1. amorphous HfO2 with 6.7 OH per nm², intact adsorbed SiMe3(OH), coverage 0.84 per nm²: r2SCAN on r2SCAN+rVV10 geometries (remark: one small patch, and a learned potential made the glass) shift of the vacuum level by the adsorbate (relative to the adsorbate-free surface) -0.33 eV